[r²SCAN+rVV10 with HSE06 band edges] GeO₂(10-11) (P3₁21)/Al₂O₃(01-12) (R-3c): valence offset (film less substrate) = -0.0832 eV, conduction offset (film less substrate) = -2.85 eV
[evGW0] Ruddlesden–Popper Ba₃O₇Zr₂: computed band gap = 5.4 eV
[r²SCAN+rVV10] I4/mmm Bi2O2Se(103) on Pa-3 PtP2(110): work of separation = 1.09 J/m², shortest distance across = 1.58 Å, interface dipole = -0.975 eV
[r²SCAN+rVV10] LaAlO₃(11-20) (R-3c)/Si(110) (Fd-3m), lattice match 2: work of separation = 2.09 J/m², shortest distance across = 1.75 Å, interface dipole = -2.58 eV
[r²SCAN+rVV10] ZrO₂(110) (Fm-3m)/RbMnF₃(110) (Pm-3m): work of separation = 1.43 J/m², shortest distance across = 1.97 Å, interface dipole = -0.875 eV
[r²SCAN+rVV10] Pt₂Si₃(10-10) (P6₃/mmc)/Sb₂S₃(100) (Pnma): shortest distance across = 2.15 Å, interface dipole = 0.402 eV
[r²SCAN+rVV10 with HSE06 band edges] KNbO₃(010) (Amm2)/Mg₂Ge(111) (Fm-3m): valence offset (film less substrate) = -3.62 eV, conduction offset (film less substrate) = -0.747 eV
[HSE06 with r²SCAN's spin-orbit shift] GeI2 on PdS2: computed lower sheet's gap = 2.21 eV, computed upper sheet's gap = 2.66 eV
[a dielectric-dependent hybrid with spin–orbit coupling] LaScO3/Ba0.5Sr0.5Hf0.25Sn0.75O3 on Ba0.5Sr0.5Hf0.25Sn0.75O3(001): hole barrier from the first layer into the second = 0.598 eV, computed first layer's gap = 6.11 eV, computed second layer's gap = 4.96 eV
[r²SCAN+rVV10 with HSE06 band edges] HgCdTe₂(001) (P-4m2) [zincblende (100)]/MgSb₂O₆(001) (P4₂/mnm), lattice match 2: valence offset (film less substrate) = 1.68 eV, conduction offset (film less substrate) = -1.16 eV
[r2SCAN] Ga₆O₁₄Sr₅ in No. 14: shear modulus = 37 GPa, Young's modulus = 100 GPa
[r²SCAN+rVV10] TiO₂(112) (I4₁/amd)/GaP(110) (F-43m), lattice match 2: work of separation = 0.400 J/m², shortest distance across = 1.86 Å, interface dipole = -0.0296 eV